Computed values

GeO2 on Ge(001), mean line of the regular Ge atoms inside the amorphous GeO2 in a stack; PBEsol on HSE06 geometries (remark: one small model of the interface); σ of the initial-state Ge 2p core-level shifts over atoms: 0.16 eV